DFT results

KAgPuS3 (P21/m) by r²SCAN+rVV10 -> minimum Ag–S interatomic distance 2.50 Å, minimum Pu–S interatomic distance 2.65 Å, minimum K–S interatomic distance 3.24 Å
Mg3IO6 (R-3) by r2SCAN meta-GGA -> minimum I–O interatomic distance 1.88 Å, minimum Mg–O interatomic distance 2.01 Å
Ga2Se2S (Cc) by r2SCAN meta-GGA -> minimum Ga–Se interatomic distance 2.33 Å, minimum Ga–S interatomic distance 2.34 Å
Hf9Re4Si (P63/mmc) by r2SCAN meta-GGA -> minimum Hf–Si interatomic distance 2.69 Å, nearest-neighbour spacing d(Re–Re) 2.69 Å, minimum Hf–Re interatomic distance 2.87 Å
ZrCoP (P21/m) by r2SCAN meta-GGA -> minimum Co–P interatomic distance 2.28 Å, minimum Zr–P interatomic distance 2.57 Å
Ba2SrGe6 (Immm) by r2SCAN meta-GGA -> nearest-neighbour spacing d(Ge–Ge) 2.42 Å, minimum Sr–Ge interatomic distance 3.32 Å, minimum Ba–Ge interatomic distance 3.37 Å
K2TiPo3 (C2/c) by r²SCAN+rVV10 -> minimum Ti–Po interatomic distance 2.64 Å, minimum K–Po interatomic distance 3.55 Å
ScZr5Ru4 (P4/mmm) by r2SCAN meta-GGA -> minimum Zr–Ru interatomic distance 2.82 Å, minimum Sc–Zr interatomic distance 3.22 Å
Sr2AuGa2 (C2/m) by r2SCAN meta-GGA -> nearest-neighbour spacing d(Ga–Ga) 2.45 Å, minimum Au–Ga interatomic distance 2.65 Å, minimum Sr–Ga interatomic distance 3.23 Å
Y4CuTe3 (Cmmm) by r²SCAN+rVV10 -> minimum Y–Cu interatomic distance 2.85 Å, minimum Y–Te interatomic distance 3.03 Å
K3Cu2VCl9 (P-3m1) by r²SCAN+U -> minimum Cu–Cl interatomic distance 2.36 Å, minimum V–Cl interatomic distance 2.40 Å, minimum K–Cl interatomic distance 3.40 Å
La5Pd5Au2 (C2/m) by r2SCAN meta-GGA -> nearest-neighbour spacing d(Pd–Pd) 2.75 Å, minimum Pd–Au interatomic distance 2.76 Å, minimum La–Pd interatomic distance 2.97 Å, minimum La–Au interatomic distance 3.10 Å